formula, case, theory, electron affinity [eV]
SSeSn, two-dimensional (2D) nanosheet, DFT-PBE, 5.09